Simulation summary

## Hf2Si in contact with 3C-SiC(110)
r2SCAN with HSE06 band edges results
remark: this method failed its lab check
electron injection barrier: 0.44 eV
hole injection barrier: 1.79 eV

## MgPdF6(11-20) covered by MgGeAs2(101)
r2SCAN+rVV10 results
work of interfacial separation: 2.94 J/m²
smallest cross-interface atomic separation: 1.89 Å
interface dipole potential: -3.32 eV

## In4Te3(010) covered by ThGe(100)
r2SCAN+rVV10 results
smallest cross-interface atomic separation: 2.83 Å
interface dipole potential: -0.45 eV

## AuZn(100) deposited on AlF3(01-12)
r2SCAN+rVV10 with HSE06 band edges results
remark: this method failed a lab check: a barrier's change between two metals on one substrate
electron injection barrier: 3.00 eV
hole injection barrier: 7.75 eV

## largely disordered Zr3Zn on amorphous Al2O3 with 7 O/nm² between them
r2SCAN with HSE06 band edges results
remark: a learned potential made the glass; doubtful
hole injection barrier: 4.88 eV

## Ni(111)/molybdite-structured MoO3(100) interface
r2SCAN+rVV10 results
remark: this method failed a lab check: a work of adhesion's change between two substrates
work of separation (WoS): 0.99 J/m²
work of adhesion (capped at twice the metal surface energy): 0.99 J/m²
equilibrium contact angle: 127 deg

## WN(0001) covered by Pa(110)
r2SCAN+rVV10 results
work of interfacial separation: 5.14 J/m²
smallest cross-interface atomic separation: 2.29 Å
work function difference (Pa minus WN): -3.54 eV

## SrMg(110) covered by Ti5Se4(110)
r2SCAN+rVV10 results
work of interfacial separation: 1.19 J/m²
smallest cross-interface atomic separation: 2.85 Å
work function difference (Ti5Se4 minus SrMg): 0.84 eV

## AuPb3 in contact with 3C-SiC(001)
r2SCAN results
interface energy per unit area: 1.62 J/m²

## Sn(100)/TiO2(110) (rutile type) interface
r2SCAN+rVV10 results
vertical distance across the interface: 2.16 Å

## CdSnP2(100) covered by Rh(100)
r2SCAN+rVV10 results
smallest cross-interface atomic separation: 2.24 Å
interface dipole potential: 0.46 eV

## Gd2Ti2O7(100) covered by MgSiN2(010)
r2SCAN+rVV10 results
work of interfacial separation: 1.87 J/m²
smallest cross-interface atomic separation: 1.66 Å
interface dipole potential: 1.06 eV

## In(101)/sinoite-structured Si2N2O(110) interface
r2SCAN+rVV10 results
vertical distance across the interface: 2.30 Å

## monolayer PtSe2 on ZrSiSe
r2SCAN+rVV10 results
unrelaxed separation energy per unit area: 0.283 J/m²
out-of-plane spacing between the 2D layer and the electrode: 3.346 Å
WF of the contact: 4.903 eV
change in vacuum level upon adsorption of the 2D material: 0.155 eV

## Ti2O(0001) deposited on cubic CdSe(111)A
r2SCAN+rVV10 with HSE06 band edges results
remark: this method failed a lab check: a barrier's change between two metals on one substrate
electron injection barrier: -0.48 eV
hole injection barrier: 1.87 eV

## IrSn in contact with c-BN(110)
r2SCAN with HSE06 band edges results
remark: this method failed its lab check
electron injection barrier: 1.53 eV
hole injection barrier: 4.25 eV